Formula & System & Method & Remark & Result \\
\hline
gas-phase ligand exchange Ti(N(CH3)2)4 + SiH2Cl2 → Ti(N(CH3)2)3Cl + SiH2ClN(CH3)2 & - & ωB97X-D3(BJ) & - & Ti-N distance (reacting bond in the first reactant) 1.90 Å; Ti-N Mayer bond order (reacting bond in the first reactant) 0.96; Hirshfeld charge on the Ti in the first reactant 0.51 e; Si-Cl distance (reacting bond in the second reactant) 2.04 Å; Si-Cl Mayer bond order (reacting bond in the second reactant) 1.18; Hirshfeld charge on the Si in the second reactant 0.35 e \\
Ti adatom on Cu(100) & - & transition-state theory on PBEsol with r2SCAN+rVV10's prefactor & the same calculation in r2SCAN+rVV10 missed its lab check on barriers & rate per path of hopping in the easiest direction (25 °C) 1800 s⁻¹; rate per path of hopping in the easiest direction (100 °C) 130000 s⁻¹; rate per path of hopping in the easiest direction (250 °C) 1.7e+07 s⁻¹; rate per path of hopping in the easiest direction (400 °C) 2.6e+08 s⁻¹ \\
5-atom ruthenium cluster on the α-cristobalite SiO2(101) surface functionalized with 4.9 NH2 groups per nm² & minimum-energy configuration found, non-reacted with the surface & r2SCAN+rVV10 & this method missed its lab check; may include a change of the surface itself; the surface is metastable, as it has a lower form & energy per atom relative to the bulk metal 3.16 eV; binding energy per atom against free atoms (positive if bound) 3.51 eV \\
wurtzite-structure AlN containing 4.17 at.% zinc and 4.17 at.% silicon relative to total cations & zero pressure, one Al44Zn2Si2N48 SQS, single-domain state & r²SCAN & the same calculation in r2SCAN+rVV10 missed its lab check & piezoelectric constant d33 4.7 pm/V; piezoelectric constant d31 -2.0 pm/V; piezoelectric constant d15 -2.5 pm/V; piezoelectric constant d33,f of a clamped film (along c) 3.63 pm/V \\
amorphous indium-gallium oxide (1:1 In:Ga) & Ga atom (bonded to 5 O at 1.86 to 2.22 Å), defect-free quenched configuration #4 & HSE06 on r2SCAN geometries & such values missed their lab check; a learned potential made the glass & quadrupole coupling C_Q of ⁷¹Ga -19.8 MHz \\
α-alumina & silicon-hydrogen pair (Si_Al–H_i), charge 0, C1 symmetry, local vibrational mode: the highest of 3, mainly a stretch of Si-H & r²SCAN & the structure may be metastable in r2SCAN & harmonic wavenumber 2769 cm-1; harmonic wavenumber (D in place of the defect's H) 1990 cm-1; harmonic wavenumber (³⁰Si in place of ²⁸Si at the defect's Si) 2766 cm-1 \\
gaseous Pt(CO)3 & name: tricarbonylplatinum & ωB97X-D3(BJ) & - & zero-point energy 0.631 eV; lowest harmonic wavenumber 56 cm-1; highest harmonic wavenumber 2214 cm-1 \\
amorphous multicomponent oxide with In, Ga and Zn cations in a mole ratio of 2:1:1 & 18 Zn atoms, defect-free quenched configuration #2 & r²SCAN & not checked against measurements; a learned potential made the glass & mean initial-state Zn 1s binding-energy shift (of the 13 bonded to 4 O, relative to the mean of all) -0.05 eV \\